At the r²SCAN level, Ca3Ni4B4N3 [I4/mmm, No. 139] shows a bulk modulus of 152 GPa.
According to r2SCAN+rVV10, CrMnAsF [P2/m, No. 10] has a volume of 14.7 Å³/atom.
According to r2SCAN+U+rVV10, NiW2O7 [P-1, No. 2] has an energy of formation of -2.02 eV/atom.
At the r²SCAN level, AcS2 [Pnma, No. 62] shows an energy of formation of -2.18 eV/atom.
At the r²SCAN level, the (011) surface of TcAs3 [Pnma] shows a surface energy of 0.90 J/m2.
According to r2SCAN+rVV10, Y2SbTeCl [R3m, No. 160] has a net moment of 0.00 μB/atom.
According to r²SCAN, the TiNi4P2(110) surface [P42/mnm, No. 136] has a surface energy of 2.01 J/m2.
At the GGA-PBEsol level, BaY3InSi2 [Pmc21, No. 26] shows an energy of formation of -0.68 eV/atom.
According to r2SCAN+rVV10, InTeSe2 [P42212, No. 94] has a net moment of 0.00 μB/atom.
According to DD-RSH-CAM with spin-orbit coupling, NH4CdCl3-type SrHfSe3 has a calculated excess of the least direct gap over the band gap by DD-RSH-CAM of 0.00 eV.
At the r2SCAN+U level, K9Co7O16 [P2, No. 3] shows an energy of formation of -1.37 eV/atom.
At the r2SCAN+U level, MgNiO2 [R-3m] shows a shear modulus of 121 GPa and a Young's modulus of 300 GPa.